- A15 V3Ge (space group Pm-3n), Na substituting for Ge, 1 in 8: PBEsol substitution energy 6.02 eV
- TaW2SnS8, P substituting for S (next to 3 W) in a sheet, 1 in 32: SevenNet-0 (machine-learned potential) substitution energy 0.73 eV
- SrSiO3 (space group Pna21), substitutional germanium on the silicon site, 1 in 8: TM (remark: doubtful: it includes the strain energy of another functional's geometry) substitution energy 3.54 eV
- FePd3 (space group P63/mmc), substitutional chromium on the iron site, 1 in 6: r2SCAN substitution energy 0.26 eV
- Ge5Si3C6 (space group Cm), substitutional phosphorus on the germanium site (site 4 of 5), 1 in 15: r2SCAN substitution energy 0.52 eV
- In4SSe2Te3 (space group Cm), substitutional bismuth on the tellurium site (site 1 of 3), 1 in 9: HSE06+D3(BJ) substitution energy 1.33 eV
- Cd3Hg4ZnS8 (space group Pm), substitutional silver on the cadmium site (site 3 of 3), 1 in 6: HSE06 (remark: doubtful: it includes the strain energy of another functional's geometry) substitution energy 2.43 eV
- YPtAuIn (space group F-43m), substitutional silver on the gold site, 1 in 8: PET-OMat-S (machine-learned potential) substitution energy 0.52 eV
- alpha-PbO2, substitutional carbon on the lead site, 1 in 8: PET-OMat-S (machine-learned potential) substitution energy 2.27 eV
- In7GaAs5Sb3 (space group Pm), substitutional sulfur on the arsenic site (site 4 of 5), 1 in 10: PET-MAD-S 1.6 (machine-learned potential) substitution energy -0.27 eV
- Sr2Pt3Ga4Sn (space group P-4m2), substitutional calcium on the strontium site, 1 in 8: SCAN+rVV10 (remark: doubtful: it includes the strain energy of another functional's geometry) substitution energy 0.02 eV
- MnCo4Ga3 (space group R-3m), substitutional aluminum on the gallium site (14-fold site), 1 in 12: SevenNet-l3i5 (machine-learned potential) substitution energy -0.61 eV
- stannite Cu2ZnSiTe4 (space group I-42m), Se substituting for Zn, 1 in 4: r2SCAN (remark: doubtful) substitution energy 2.18 eV
- Pt13Ag3 (space group P-6m2), substitutional nickel on the platinum site (next to 2 Ag and 10 Pt), 1 in 26: PBEsol substitution energy 0.09 eV
- MgAu2F8 (space group P21/c), substitutional bromine on the fluorine site (site 1 of 4), 1 in 32: r2SCAN substitution energy 2.15 eV
- Mg2Cu3P (space group P63/mmc), substitutional gold on the magnesium site, 1 in 12: PBEsol substitution energy 0.05 eV
- half-Heusler TiPtGe, substitutional zirconium on the platinum site, 1 in 8: LDA (remark: doubtful: it includes the strain energy of another functional's geometry) substitution energy 5.97 eV
- Cr23C6 (space group Fm-3m), Pb substituting for Cr (4-fold site), 1 in 23: HSE06 substitution energy 1.26 eV
- NiAgCu2Al6 (space group P3m1), substitutional manganese on the nickel site, 1 in 4: MACE-MPA-0 (machine-learned potential) substitution energy 1.00 eV
- La9AlSn2 (space group P4/mmm), substitutional arsenic on the tin site, 1 in 4: MACE-MPA-0 (machine-learned potential) substitution energy -0.31 eV
- perovskite KTaO3, substitutional radium on the potassium site, 1 in 8: optB88-vdW (remark: doubtful: it includes the strain energy of another functional's geometry) substitution energy -1.25 eV
- Si2C (space group Cm), substitutional sulfur on the carbon site (site 1 of 4), 1 in 12: PBEsol substitution energy 1.23 eV
- Ge4SeTe3 (space group Cm), Br substituting for Se, 1 in 4: HSE06 (remark: doubtful: it includes the strain energy of another functional's geometry) substitution energy 0.77 eV
- CdZn3O4 (space group Pmn21), substitutional magnesium on the cadmium site, 1 in 4: PET-OMat-S (machine-learned potential) substitution energy -3.23 eV